Computed values

Within PBEsol, Si: silicon with 1 As and 1 B added, and 1 Si removed, in charge state +1, structure cd6ed4 is found to have an energy relative to the starting structure of -0.37 eV.